First-principles data

1. amorphous oxide of Ga and Zn in the atomic ratio 2:1, Zn atom (neighbours O at 1.85, 1.89 and 1.91 Å; nearest metal Ga at 2.89 Å; 4.3 Å from the defect) at an O vacancy (charge +1; the missing O was bonded to 3 Ga; nearest metals Ga at 1.9 Å, Ga at 2.1 Å, Ga at 2.4 Å, Ga at 2.8 Å and Zn at 3.1 Å): r2SCAN (remark: not checked against measurements; a learned potential made the glass; the isotropic part lacks core polarization; this form is never the stable one in HSE06) isotropic ⁶⁷Zn hyperfine coupling 19.6 MHz, principal ⁶⁷Zn hyperfine value (smallest in size) 19.0 MHz, principal ⁶⁷Zn hyperfine value (middle in size) 19.5 MHz, principal ⁶⁷Zn hyperfine value (largest in size) 20.3 MHz
2. bilayer of α-In2Se3-type In2S3 (fourfold side up) on α-In2Se3-type In2S3 (fourfold side down) in AbBcA AbCcA stacking, stacking written from the bottom layer up, anion sites capitalized: HSE06-D3(BJ) on r²SCAN+rVV10 geometries (remark: not checked against measurements; sensitive to the layer spacing, which this method didn't relax) energy relative to AbBcA BcAaB stacking 139.69 meV per unit cell
3. clean (100) surface of MgO, surface Mg atom (bonded to 5 O, and to O of the adsorbate; 0.2 Å above the adsorbate-free surface's top heavy atom; one of 2 alike) beside intact adsorbed HCOOH, adsorbed at a surface density of 0.71 × 10¹⁴ per cm²: r²SCAN on r²SCAN+rVV10 geometries (remark: at best metastable, as a reacted form is lower) Bader charge of Mg (ground state) 1.68 e, Bader charge of Mg (with the core hole, counting its charge) 2.28 e, range of the initial-state Mg 2p3/2 shifts over the like atoms (highest less lowest) 0.09 eV
4. amorphous oxide of In and Zn in the atomic ratio 5:1, O atom (bonded to 3 In and 1 Zn; 3.92 Å from the defect) at interstitial H (charge -1; as H on metal; nearest metals In at 1.9 Å, In at 1.9 Å, Zn at 2.8 Å, Zn at 2.9 Å and In at 3.1 Å): LAK on r²SCAN geometries (remark: such values missed their lab check; a learned potential made the glass; usually not the lowest form at this charge; includes a lasting rearrangement of the glass; the sign means little, as η is near 1) quadrupole coupling C_Q of ¹⁷O -1.30 MHz
5. otherwise H-covered Si(001)-2×1, with one Sn atom just under the site, reaction Si2H6(g) → SiH3* + SiH3* (dissociative adsorption) at the two atoms of one dimer (bare Si and bare Si), 2.36 nm² cell: RPBE//r²SCAN+rVV10 (remark: r2SCAN+rVV10 missed its lab check on barriers) activation barrier (from the adsorbed state) 0.55 eV, transition-state energy (relative to the separated reactants) 0.68 eV, reverse barrier 2.49 eV, overall barrier (largest rise from any state to a later one) 0.68 eV
6. gaseous CoH(CO)⁺, quartet, cation of: carbonylhydridocobalt: ωB97X-D3(BJ) (remark: a ground state's spin is unsure) harmonic wavenumber (mode 1 of 6 in ascending order) 223 cm-1, harmonic wavenumber (mode 2 of 6 in ascending order) 269 cm-1, harmonic wavenumber (mode 3 of 6 in ascending order) 273 cm-1, harmonic wavenumber (mode 4 of 6 in ascending order) 383 cm-1, harmonic wavenumber (mode 5 of 6 in ascending order) 1950 cm-1, harmonic wavenumber (mode 6 of 6 in ascending order) 2360 cm-1
7. amorphous SiBCN network in which 8% of the atoms are hydrogen (simulation cell Si₂₈B₂₄N₅₄C₈H₁₀), reaction Si-N + NH3 → Si-NH2 + H-N of one molecule with one Si-N bond, one typical site, r(Si–N) = 1.67 Å, CN of attacked Si = 3 N + 1 C, CN of leaving N = 3 Si, θ(Si–N–Si) = 124°, 140° from the reacting bond: r²SCAN+rVV10 (remark: this method missed its lab check on reaction energies; the glass is a bond-switching model; other bonds change too; this glass's gap and easiest reactions may be those of defects; the attacked bond doesn't fully break) free energy of reaction (each gas at 1 bar, 25 °C) 3.33 eV, free energy of reaction (each gas at 1 bar, 400 °C) 4.02 eV, free energy of reaction (each gas at 1 bar, 900 °C) 4.90 eV
8. intermediate in the aqueous cleavage of the Si-O bond of Si(CH3)(OH)2-OSiH3 (a cluster model of a low-k organosilicate) by acid hydrolysis with H3O⁺, 3 further explicit waters, etchant at 1 mol/L, associative path; at this point: adduct: ωB97M-V/SMD//B3LYP-D4 Si-O Wiberg bond order (bond to the leaving group) 0.43, intrinsic atomic orbital charge on the central Si 1.79 e, intrinsic atomic orbital charge on the leaving O -0.85 e
9. cubic Al₃Sc (Pm3̄m), free-standing (110) nanofilm (thickness 0.72 nm), 5 atomic layers, Al-terminated on both sides, T = 300 K, transport along [11̄0]: RPBE on rescaled r²SCAN geometries (remark: not checked against measurements) ballistic conductance per width (Fermi level shifted by -0.2 eV) 4.85 G₀/nm, ballistic conductance per width (Fermi level shifted by -0.1 eV) 5.80 G₀/nm, ballistic conductance per width (Fermi level shifted by +0.1 eV) 6.65 G₀/nm, ballistic conductance per width (Fermi level shifted by +0.2 eV) 6.42 G₀/nm
10. gas-phase ion-pair formation e⁻ + SiF4(thf) → SiF3(thf)⁺ + F⁻ + e⁻, thf: tetrahydrofuran: PBE0-D3(BJ)//ωB97X-D3(BJ) (remark: not checked against measurements) thermochemical threshold energy at 0 K 8.45 eV
11. bond scission of adsorbed CH₂COH that gives CHCOH* and H* on nickel (111): harmonic transition-state theory on RPBE//rev-vdW-DF2 (remark: the saddle is mainly another motion than the bond's breaking) log10 of the forward rate constant in s⁻¹ (200 °C) 10.2, log10 of the forward rate constant in s⁻¹ (300 °C) 10.7, log10 of the forward rate constant in s⁻¹ (400 °C) 11.0, log10 of the backward rate constant in s⁻¹ (300 °C, per site at unit coverages) 5.3
12. aqueous cleavage of the Si-C bond of Si(OH)3-CH2SiH3 (a cluster model of SiC or SiCO) by two HF, microsolvated by 3 additional H2O, c(preassociated etchant) = 1 mol/L, associative path: r²SCAN-D4/SMD//B3LYP-D4 (remark: this method missed its lab check; the change with temperature is unreliable) log10 of the Eyring rate per bond in s⁻¹ (80 °C, 1 mol/L of preassociated etchant) -10.7